First-principles data

According to r2SCAN, CaNb2O4 (space group Pbcm) (remark: no self-trapped carrier was found) has a self-trapping energy for holes of 0.00 eV. At the r2SCAN level, LiNbO3-type magnesium metastannate shows a self-trapping energy for holes of 0.67 eV, a hole polaron level above the VBM of 1.83 eV and an O-centered hole polaron level depth of 1.83 eV. At the r2SCAN+rVV10 level, potassium calcium carbonate fluoride (space group P-6m2) shows a self-trapping energy for holes of 0.847 eV and a hole polaron level above the VBM of 2.12 eV. At the r2SCAN level, the potassium palladium carbide K₂PdC₂ (space group P-3m1) (remark: no self-trapped carrier was found) shows a self-trapping energy for holes of 0.00 eV. According to r2SCAN, Al4SiC4 (space group P63mc) (remark: no self-trapped carrier was found) has a self-trapping energy for holes of 0.00 eV. At the r2SCAN level, In2GeTe (space group I-42d) (remark: no self-trapped carrier was found) shows a self-trapping energy for holes of 0.00 eV. At the r2SCAN level, Au₂SiO₃ (space group P2₁2₁2₁) (remark: no self-trapped carrier was found) shows a self-trapping energy for holes of 0.00 eV. At the r2SCAN+rVV10 level, AgPS (space group Pnma) (remark: no self-trapped carrier was found) shows a self-trapping energy for holes of 0.00 eV. According to r2SCAN, pseudobrookite-type Sc₂TiO₅ has a self-trapping energy for holes of 0.58 eV and a hole polaron level above the VBM of 1.93 eV. At the r2SCAN level, the zinc beryllium oxide Zn₃BeO₄ (space group I-42m) (remark: no self-trapped carrier was found) shows a self-trapping energy for holes of 0.00 eV. According to r2SCAN, olivine Tm₂ZnS₄ (remark: no self-trapped carrier was found) has a self-trapping energy for holes of 0.00 eV. According to r2SCAN, LiWSbO₆ (space group Pna2₁) has a self-trapping energy for holes of 0.871 eV and a hole polaron level above the VBM of 2.18 eV. At the r2SCAN level, the gallium aluminum phosphide Ga₃AlP₄ (space group I-42m) (remark: no self-trapped carrier was found) shows a self-trapping energy for holes of 0.00 eV. According to r2SCAN+rVV10, Bi4SeS5 (space group C2/m) (remark: no self-trapped carrier was found) has a self-trapping energy for holes of 0.00 eV. According to r2SCAN, Cu₂InBS₄ (space group I-4) (remark: no self-trapped carrier was found) has a self-trapping energy for holes of 0.00 eV. At the r2SCAN level, CuCdVO4 (space group Cmcm) (remark: no self-trapped carrier was found) shows a self-trapping energy for holes of 0.00 eV.